Calculated properties

Formula; System; Functional; Remark; Result
bare NiAl(110); Co atom (bonded to 7 C, and to Al of the surface) of intact adsorbed CoCp(CO)2, coverage 1.08 per nm²; r2SCAN+rVV10; -; "shortest Co–C bond 1.89 Å; max. Co-C bond distance 2.16 Å; length of the Co-Al bond to the substrate 2.48 Å; height relative to the topmost heavy atom of the surface before adsorption 2.1 Å"
RuAl(110) (clean surface); "Co atom (in C10H9Co2O4; bonded to 4 C and Co, and to 2 Al and Ru of the surface) of reacted dicobalt hexacarbonyl tert-butylacetylene (split into C10H9Co2O4 (on Al and Ru), 2 × CO (on Ru) and H (on Ru)), adsorption density 1.00 nm⁻²"; r2SCAN+rVV10; other products may be lower; "shortest Co–C bond 1.75 Å; max. Co-C bond distance 2.07 Å; bonded Co–Co distance 2.60 Å; closest Co–Al contact distance to the surface 2.46 Å; maximum bond length r_max(Co–Al_surf) 2.71 Å; length of the Co-Ru bond to the substrate 3.00 Å"
gaseous dicarbonyl(cyclopentadienyl)cobalt (CoCp(CO)2); Co atom (bonded to 7 C), isolated molecule; r2SCAN+rVV10; -; "shortest Co–C bond 1.71 Å; max. Co-C bond distance 2.09 Å"
pristine Rh(111); Co atom (bonded to 7 C, and to Rh of the surface) of intact adsorbed CoCp(CO)2, adsorption density 1.01 nm⁻²; r2SCAN+rVV10; at best metastable, as a reacted form is lower; "shortest Co–C bond 1.92 Å; max. Co-C bond distance 2.16 Å; length of the Co-Rh bond to the substrate 2.63 Å; height relative to the topmost heavy atom of the surface before adsorption 2.2 Å"
Al2O3(0001) (α phase, clean surface); Co atom (bonded to 7 C) of intact adsorbed CoCp(CO)2, adsorption density 0.73 nm⁻²; r2SCAN+rVV10; -; "shortest Co–C bond 1.68 Å; max. Co-C bond distance 2.09 Å; height relative to the topmost heavy atom of the surface before adsorption 3.2 Å"
pristine Ru(0001); Co atom (bonded to 7 C, and to 2 Ru of the surface) of intact adsorbed CoCp(CO)2, adsorption density 0.99 nm⁻²; r2SCAN+rVV10; at best metastable, as a reacted form is lower; "shortest Co–C bond 1.89 Å; max. Co-C bond distance 2.09 Å; length of the Co-Ru bond to the substrate 2.62 Å; height relative to the topmost heavy atom of the surface before adsorption 2.2 Å"